Q: What does r2SCAN+rVV10 give for PdCoO2 (01-12) [R-3m]/ScS (100) [Fm-3m]?
A: The interface separation energy is 2.16 J/m², the shortest film–substrate distance is 1.96 Å and the work function of PdCoO2 minus that of ScS is 2.25 eV.

Q: What does r2SCAN+rVV10 give for the ML α-In2Se3 (octahedral In down)/VTe2 interface?
A: The unrelaxed work of separation W_sep is 0.267 J/m², the interlayer distance is 3.56 Å, the contact work function is 4.83 eV and the shift of the vacuum level caused by the 2D overlayer is -0.876 eV.

Q: What does r2SCAN+rVV10 with HSE06 band edges give for the Ar (110) [Fm-3m]/BaSb2O6 (10-12) [P-31m] heterojunction, coincidence cell 2?
A: The Ev(Ar) - Ev(BaSb2O6) is -2.36 eV and the Ec(Ar) - Ec(BaSb2O6) is 3.18 eV.

Task: estimate the r2SCAN+rVV10 with HSE06 band edges result for YPO4 (100) (zircon structure) with a Mo (110) overlayer.
Answer: Schottky barrier Φn 3.34 eV

Task: estimate the r2SCAN+rVV10 with HSE06 band edges result for an AuSn (0001) [P63/mmc] contact on MoO3 (100) [Pnma] (remark: this method failed a lab check: a barrier's change between two metals on one substrate).
Answer: Schottky barrier Φn 0.272 eV and Schottky barrier Φp 2.93 eV

Task: estimate the r2SCAN+rVV10 with HSE06 band edges result for C2/c BiVO4(010) on P-1 HfZrO4(001) [baddeleyite (001)].
Answer: Ev(BiVO4) - Ev(HfZrO4) 0.611 eV and Ec(BiVO4) - Ec(HfZrO4) -1.62 eV

Q: What does r2SCAN+rVV10 with HSE06 band edges give for an Au (111) [Fm-3m] contact on CaCO3 (10-11) [R-3c] (remark: this method failed a lab check: a barrier's change between two metals on one substrate)?
A: The Schottky barrier Φn is 4.55 eV and the Schottky barrier Φp is 2.58 eV.

Q: What does r2SCAN+rVV10 give for ZnGeP2 (110) [I-42d]/Ga2AsP (100) [P-4m2] [zincblende (110)]?
A: The interface separation energy is 1.99 J/m², the shortest film–substrate distance is 2.34 Å and the interface dipole is 0.152 eV.

Q: What does r2SCAN+rVV10 give for MgF2 (100) [P42/mnm]/Al2O3 (01-12) [R-3c]?
A: The interface separation energy is 1.68 J/m², the shortest film–substrate distance is 1.75 Å and the interface dipole is 1.01 eV.

Task: estimate the r2SCAN+rVV10 with HSE06 band edges result for the NaCl (110) [Fm-3m]/ScAlN2 (010) [Pmc21] [wurtzite (10-10)] heterojunction, coincidence cell 2.
Answer: Ev(NaCl) - Ev(ScAlN2) -3.56 eV and Ec(NaCl) - Ec(ScAlN2) -1.09 eV

Task: estimate the a dielectric-dependent hybrid + SOC result for the SrSnO3/Sr0.5Pb0.5ZrO3 interface on LaInO3(001) (remark: this method failed a lab check: barrier for electrons).
Answer: Ec(Sr0.5Pb0.5ZrO3) - Ec(SrSnO3) 1.77 eV

Q: What does r2SCAN+rVV10 give for ZrSe2/PdS2 bilayer?
A: The Eb is 14.9 meV Å⁻², the interlayer distance is 3.24 Å and the interface dipole is 0.105 eV.

Task: estimate the r2SCAN+rVV10 with HSE06 band edges result for the HfO2 (111) [Fm-3m]/ZrO2 (111) [Fm-3m] heterojunction.
Answer: Ev(HfO2) - Ev(ZrO2) 0.283 eV and Ec(HfO2) - Ec(ZrO2) 0.720 eV

Task: estimate the r2SCAN+rVV10 with HSE06 band edges result for F-43m AgI(110) on Fm-3m PbTe(110), fit 2.
Answer: Ev(AgI) - Ev(PbTe) -0.752 eV and Ec(AgI) - Ec(PbTe) 1.14 eV

Task: estimate the r2SCAN+rVV10 result for NdZn (111) [Pm-3m]/InF3 (0001) [R-3c] (remark: this method failed a lab check: work of separation).
Answer: interface separation energy 2.87 J/m²

Q: What does r2SCAN give for Au on top of GaP (001)?
A: The interfacial energy γ is 0.661 J/m².